Computed values

Within r²SCAN, SrTcO3 (space group Pm-3m) is found to have a nearest neighbours (Tc–O) of 1.98 Å and a nearest neighbours (Sr–O) of 2.80 Å.
Sc5Ru4Au intermetallic (space group P4/mmm, no. 123) was studied in r²SCAN, where its mean interband ε2 from 800 to 2500 nm equals 26.
Within r²SCAN, murchisite (Cr5S6) (space group P-31c, no. 163) is found to have an elastic constant (C11) of 135 GPa, an elastic constant (C12) of 55.6 GPa, an elastic constant (C13) of 53.4 GPa, an elastic constant (C33) of 148 GPa, an elastic constant (C44) of 18.5 GPa and an elastic constant (C15) of 15.1 GPa.
Within r²SCAN, La4Au3In intermetallic (space group Pmm2, no. 25) is found to have a nearest neighbours (Au–In) of 3.10 Å, a nearest neighbours (Au–Au) of 3.12 Å and a nearest neighbours (La–Au) of 3.15 Å.
Within r2SCAN+rVV10, Rb2TcI4Br2 (space group I4/mmm, no. 139) is found to have a field gradient Vzz (Rb) of -0.39 ×10²¹ V/m², a field gradient's asymmetry (Rb) of 0.05, a quadrupole coupling size (Rb) of 1.27 MHz, a highest NQR line (Rb) of 0.635 MHz, a field gradient Vzz (Tc) of -2.64 ×10²¹ V/m² and a field gradient's asymmetry (Tc) of 0.06.
Within r2SCAN+U, NaZr2VF11 (sodium zirconium vanadium fluoride) (space group C2/m, no. 12) is found to have a mean spins with what they induce (V) of 3 μB.
V2MoCo intermetallic (space group P4/mmm, no. 123) was studied in r²SCAN, where its colour CIELAB (L*) equals 84, its colour CIELAB (a*) equals -1, its colour CIELAB (b*) equals 6 and its colour CIELAB (C*) equals 6.
CuNi(SO4)2 (space group P2_1/c, no. 14) was studied in r2SCAN+U, where its mean Bader basin volume (Cu) equals 9.9 Å³, its mean Bader basin volume (Ni) equals 8.8 Å³, its mean Bader basin volume (S) equals 3.4 Å³ and its mean Bader basin volume (O) equals 13.6 Å³.
Nb2RuPd6 (space group C2/m) was studied in r²SCAN, where its permittivity at 633 nm (ε1) equals 2.1 and its permittivity at 633 nm (ε2) equals 33.
Within r2SCAN+rVV10 shifted to the HSE06 gap, GdRhBr6 (gadolinium rhodium bromide) (space group C2, no. 5) is found to have a refractive index at long wavelengths of 2.13, an electronic permittivity of 4.55, a refractive index at 589 nm of 2.25, a birefringence at long wavelengths of 0.042, a birefringence at 589 nm of 0.055 and a Abbe number of 11.
Cs2CuNbS4 (cesium copper niobium sulfide) (space group Fddd, no. 70) was studied in HSE06, where its theoretical band gap equals 2.97 eV.
Within r²SCAN, BaIr2BP (space group I4mm) (remark: metallic, and in good metals electrons carry most of the heat) is found to have an electronic thermal conductivity by Wiedemann Franz at 300 K of 22 W/(m K), a bulk over shear modulus of 1.67, a longitudinal sound speed of 4.42 km/s, a transverse sound speed of 2.55 km/s, a mean sound speed of 2.83 km/s, a Debye temperature of 318 K and a minimum lattice thermal conductivity of 0.75 W/(m K).
DyHIBr (space group R3m, no. 160) was studied in r2SCAN+rVV10, where its hole mass (in the ab plane) equals 0.85 m_e and its hole mass (along c) equals 1.4 m_e.
Within r²SCAN, HfPdSi (space group Pnma) is found to have a colour CIELAB (L*) of 78, a colour CIELAB (a*) of 3, a colour CIELAB (b*) of 6 and a colour CIELAB (C*) of 7.
Within r²SCAN, ZnBe2Te3 (zinc beryllium telluride) (space group Cc, no. 9) is found to have an electrons per atom (filled shells, Zn 3d) of 10, a band centre from the valence band top (filled shells, Zn 3d) of -6.91 eV, an electrons per atom (filled shells, Te 5s) of 1.6, a band centre from the valence band top (filled shells, Te 5s) of -11.19 eV, an electrons per atom (filled shells, Te 5p) of 4.4 and a band centre from the valence band top (filled shells, Te 5p) of -2.67 eV.
Within r²SCAN, RbCOF3 (space group P2_1/c, no. 14) is found to have an electron mass (at 3° from the normal to the ab plane) of 0.56 m_e, an electron mass (along b) of 0.57 m_e and an electron mass (at 3° from a) of 0.60 m_e.
Within r²SCAN, ScMn3Pt12 intermetallic (space group P4/mmm, no. 123) is found to have an electrons per atom (filled shells, Sc 3d) of 1.9, a band centre from the Fermi level (filled shells, Sc 3d) of -3.18 eV, an electrons per atom (filled shells, Mn 3d) of 5.5, a band centre from the Fermi level (filled shells, Mn 3d) of -2.86 eV, an electrons per atom (filled shells, Pt 5d) of 9.0 and a band centre from the Fermi level (filled shells, Pt 5d) of -3.45 eV.
Within r²SCAN, AgAlSiO4 (space group I-4) is found to have a shear modulus of 34.0 GPa, a Young's modulus of 90.4 GPa, a Poisson ratio of 0.33, a density of 3.97 g/cm³, a hydrostatic bulk modulus of 87.2 GPa and a universal anisotropy index of 0.24.
Mg2Ni12P7 (magnesium nickel phosphide) (space group P-3, no. 147) was studied in r²SCAN, where its colour CIELAB (L*) equals 76, its colour CIELAB (a*) equals 0.00, its colour CIELAB (b*) equals 7 and its colour CIELAB (C*) equals 7.
BaSr2Y2Cu2PtO10 (space group Cm) was studied in r2SCAN shifted to the HSE06 gap, where its onset of direct absorption at 1 per μm equals 3.68 eV, its theoretical onset above band gap equals 0.17 eV, its onset of direct absorption at 10 per μm equals 5.27 eV, its direct absorption at 589 nm equals 0.00 per μm and its efficiency of an ideal solar cell 0.5 μm thick by direct absorption equals 0.6 %.
Within r²SCAN, ScZr2Pd intermetallic (space group I4/mmm, no. 139) is found to have an interband ε2 (0.5 eV) of 71, an interband ε2 (0.75 eV) of 53, an interband ε2 (1 eV) of 38, an interband ε2 (1.25 eV) of 34, an interband ε2 (1.5 eV) of 34 and an interband ε2 (2 eV) of 18.
Ba3GdTiS6 (space group R-3c) was studied in r2SCAN+rVV10, where its field gradient Vzz (Ba) equals 5.67 ×10²¹ V/m², its field gradient's asymmetry (Ba) equals 0.80, its quadrupole coupling size (Ba) equals 32.3 MHz, its highest NQR line (Ba) equals 17.8 MHz, its field gradient Vzz (Gd) equals -21.2 ×10²¹ V/m² and its field gradient's asymmetry (Gd) equals 0.00.
Within r²SCAN, Y3Pd2Zn7 (space group R-3m) is found to have an elastic constant (C11) of 141 GPa, an elastic constant (C12) of 65.7 GPa, an elastic constant (C13) of 62.7 GPa, an elastic constant (C33) of 153 GPa, an elastic constant (C44) of 29.5 GPa and an elastic constant (C14) of -1.6 GPa.
Within r2SCAN+U+rVV10, Cs2NaCrBr6 (cesium sodium chromium bromide) (space group P-3m1, no. 164) is found to have a distance to the next valence band of its spin of 0.07 eV.
Within r²SCAN, RaCa2Y6O12 (space group P-6) is found to have a formation energy of -3.59 eV per atom.
Within r²SCAN, Fr2RbCmF6 (space group Fm-3m, no. 225) is found to have a mean Bader basin volume (Fr) of 43.8 Å³, a mean Bader basin volume (Rb) of 24.2 Å³, a mean Bader basin volume (Cm) of 17.4 Å³ and a mean Bader basin volume (F) of 18.6 Å³.
Sb2O3 (space group Fd-3m, no. 227) was studied in r2SCAN+rVV10, where its electron density of states mass equals 1.3 m_e, its effective density of conduction states at 300 K equals 3.7e+19 per cm³, its distance to the next conduction band equals 0.00 eV, its hole mass equals 3.9 m_e, its hole density of states mass equals 19 m_e and its effective density of valence states at 300 K equals 2e+21 per cm³.
Within r²SCAN, Mg6PtAu12 (space group R-3) is found to have an electrons per atom (filled shells, Pt 5d) of 9.3, a band centre from the Fermi level (filled shells, Pt 5d) of -3.39 eV, an electrons per atom (filled shells, Au 5d) of 9.8 and a band centre from the Fermi level (filled shells, Au 5d) of -4.59 eV.
Na4Y3AsS8 (space group R-3m, no. 166) was studied in r2SCAN shifted to the HSE06 gap, where its onset of direct absorption at 1 per μm equals 2.96 eV, its theoretical onset above band gap equals 0.22 eV, its onset of direct absorption at 10 per μm equals 3.10 eV, its direct absorption at 589 nm equals 0.00 per μm and its efficiency of an ideal solar cell 0.5 μm thick by direct absorption equals 4.6 %.
Sc3Ni7Cu2 intermetallic (space group R-3m, no. 166) was studied in r²SCAN, where its width of hyperbolic range equals 0.00 eV and its mean interband ε2 from 800 to 2500 nm equals 60.
Within r²SCAN, Eu3TaO6 (europium tantalum oxide) (space group R-3, no. 148) is found to have a formation energy of -3.33 eV per atom.
Within r²SCAN, ScMg2Ni9 (space group R-3m) is found to have a nearest neighbours (Ni–Ni) of 2.35 Å, a nearest neighbours (Sc–Ni) of 2.73 Å and a nearest neighbours (Mg–Ni) of 2.74 Å.